Formula  Symmetry  Case  Functional  E_vac − E_VBM [eV]
WHfBaN4(110)  P21/m  7.9-Å-thick slab  r2SCAN  3.9